| Compound | Symmetry | Method | Result |
|---|---|---|---|
| CaPdCd2 | Pnma | r2SCAN | rms Fermi velocity 5.54 10⁵ m/s; ωp,a 4.22 eV; Drude plasma frequency for E ∥ b 4.54 eV; plasma frequency ωp along c 3.75 eV |
| Al₃Zn | Pm3̄m, cubic | r2SCAN | rms Fermi velocity 15.95 10⁵ m/s; ωp,a 12.17 eV; Drude plasma frequency for E ∥ b 12.17 eV; plasma frequency ωp along c 12.17 eV |
| In₄PdCa | Cmcm, orthorhombic | r2SCAN | rms Fermi velocity 8.93 10⁵ m/s; ωp,a 6.03 eV; Drude plasma frequency for E ∥ b 4.43 eV; plasma frequency ωp along c 5.14 eV |
| Nb₅Sr₃O₁₅ | C2/m, monoclinic | r2SCAN | rms Fermi velocity 4.60 10⁵ m/s; ωp,a 2.56 eV; Drude plasma frequency for E ∥ b 2.58 eV; plasma frequency ωp along c 2.56 eV |
| Hf3C2N | P-3m1 | r2SCAN | rms Fermi velocity 9.87 10⁵ m/s; ωp,a 6.01 eV; Drude plasma frequency for E ∥ b 6.01 eV; plasma frequency ωp along c 4.29 eV |
| Sc2NiS | R-3m | r2SCAN | rms Fermi velocity 3.00 10⁵ m/s; ωp,a 3.41 eV; Drude plasma frequency for E ∥ b 3.41 eV; plasma frequency ωp along c 2.34 eV |
| Tm2Ni2Sn | P4/mbm | r2SCAN | rms Fermi velocity 4.88 10⁵ m/s |
| TaBe3 | R-3m | r2SCAN | rms Fermi velocity 4.62 10⁵ m/s; ωp,a 3.74 eV; Drude plasma frequency for E ∥ b 3.74 eV; plasma frequency ωp along c 3.21 eV |
| ZnYGe | P6₃/mmc, hexagonal | r2SCAN | rms Fermi velocity 5.51 10⁵ m/s; ωp,a 2.95 eV; Drude plasma frequency for E ∥ b 2.95 eV; plasma frequency ωp along c 1.81 eV |
| OsSc₃C₄ | Immm, orthorhombic | r2SCAN | rms Fermi velocity 4.47 10⁵ m/s; ωp,a 2.81 eV; Drude plasma frequency for E ∥ b 5.11 eV; plasma frequency ωp along c 1.93 eV |
| ordered Ba₀.₅Sr₀.₅ | Cmmm, orthorhombic | r2SCAN | rms Fermi velocity 3.97 10⁵ m/s; ωp,a 2.37 eV; Drude plasma frequency for E ∥ b 1.99 eV; plasma frequency ωp along c 1.91 eV |
| rock salt yttrium monosulfide | - | r2SCAN | rms Fermi velocity 9.24 10⁵ m/s; ωp,a 6.93 eV; Drude plasma frequency for E ∥ b 6.93 eV; plasma frequency ωp along c 6.93 eV |
| Ga₂NiLu | Cmcm, orthorhombic | r2SCAN | rms Fermi velocity 5.69 10⁵ m/s; ωp,a 5.06 eV; Drude plasma frequency for E ∥ b 4.02 eV; plasma frequency ωp along c 3.45 eV |
| Hf₃ScN₄ | Pm3̄m, cubic | r2SCAN | rms Fermi velocity 10.67 10⁵ m/s; ωp,a 8.03 eV; Drude plasma frequency for E ∥ b 8.03 eV; plasma frequency ωp along c 8.03 eV |
| Mg₂BaGe₂ | I4/mmm, tetragonal | r2SCAN | rms Fermi velocity 4.63 10⁵ m/s |
| CuNiSc | Cmcm, orthorhombic | r2SCAN | rms Fermi velocity 3.81 10⁵ m/s; ωp,a 4.43 eV; Drude plasma frequency for E ∥ b 3.71 eV; plasma frequency ωp along c 4.45 eV |
| Pd₂AsTe | P6̄m2, hexagonal | r2SCAN | rms Fermi velocity 7.14 10⁵ m/s; ωp,a 5.65 eV; Drude plasma frequency for E ∥ b 5.65 eV; plasma frequency ωp along c 6.23 eV |
| Zr₃ScN₄ | R3̄m, rhombohedral | r2SCAN | rms Fermi velocity 8.35 10⁵ m/s; ωp,a 7.20 eV; Drude plasma frequency for E ∥ b 7.20 eV; plasma frequency ωp along c 5.43 eV |
| ordered AgCd₀.₅Zn₀.₅ | P4/mmm, tetragonal | r2SCAN | rms Fermi velocity 14.43 10⁵ m/s; ωp,a 8.81 eV; Drude plasma frequency for E ∥ b 8.81 eV; plasma frequency ωp along c 7.86 eV |
| shandite-type Pb₂Rh₃S₂ | - | r2SCAN | rms Fermi velocity 3.33 10⁵ m/s; ωp,a 2.80 eV; Drude plasma frequency for E ∥ b 2.80 eV; plasma frequency ωp along c 2.55 eV |
| Zr3Cu4Si2 | P-62m | r2SCAN | rms Fermi velocity 2.57 10⁵ m/s; ωp,a 2.03 eV; Drude plasma frequency for E ∥ b 2.03 eV; plasma frequency ωp along c 2.30 eV |
| RuTa₄ | I4/m, tetragonal | r2SCAN | rms Fermi velocity 5.50 10⁵ m/s; ωp,a 4.68 eV; Drude plasma frequency for E ∥ b 4.68 eV; plasma frequency ωp along c 5.94 eV |
| Zr3Ti3N | Fd-3m | r2SCAN | rms Fermi velocity 1.49 10⁵ m/s; ωp,a 1.52 eV; Drude plasma frequency for E ∥ b 1.52 eV; plasma frequency ωp along c 1.52 eV |
| Sc₅CN₄ | I4/m, tetragonal | r2SCAN | rms Fermi velocity 4.16 10⁵ m/s; ωp,a 2.71 eV; Drude plasma frequency for E ∥ b 2.71 eV; plasma frequency ωp along c 4.32 eV |
| Ti3Re | Fm-3m | r2SCAN | rms Fermi velocity 4.61 10⁵ m/s; ωp,a 6.10 eV; Drude plasma frequency for E ∥ b 6.10 eV; plasma frequency ωp along c 6.10 eV |
| Ag₂SrLi₂ | I4/mmm, tetragonal | r2SCAN | rms Fermi velocity 7.22 10⁵ m/s; ωp,a 4.29 eV; Drude plasma frequency for E ∥ b 4.29 eV; plasma frequency ωp along c 6.43 eV |
| Ga₂V₄N | I4₁/amd, tetragonal | r2SCAN | rms Fermi velocity 2.09 10⁵ m/s; ωp,a 2.20 eV; Drude plasma frequency for E ∥ b 2.20 eV; plasma frequency ωp along c 1.49 eV |
| La2Ni2In | P4/mbm | r2SCAN | rms Fermi velocity 4.03 10⁵ m/s |
| CuCo₃Y₄ | Pmm2, orthorhombic | r2SCAN | rms Fermi velocity 1.89 10⁵ m/s; ωp,a 1.43 eV; Drude plasma frequency for E ∥ b 1.48 eV; plasma frequency ωp along c 1.76 eV |
| Mg₂B | R3̄m, rhombohedral | r2SCAN | rms Fermi velocity 8.73 10⁵ m/s; ωp,a 6.19 eV; Drude plasma frequency for E ∥ b 6.19 eV; plasma frequency ωp along c 5.11 eV |
| V₂TiC | P4/nmm, tetragonal | r2SCAN | rms Fermi velocity 2.38 10⁵ m/s |
| rock salt niobium carbide | - | r2SCAN | rms Fermi velocity 8.56 10⁵ m/s; ωp,a 7.71 eV; Drude plasma frequency for E ∥ b 7.71 eV; plasma frequency ωp along c 7.71 eV |